With r²SCAN, we obtain for Rb5AuO2Te (P4/mmm) a CBM effective mass of 0.95 mₑ.
With PBEsol, we obtain for aluminium orthovanadate (Cmcm, no. 63) (remark: doubtful) a CBM effective mass of 2.26 mₑ.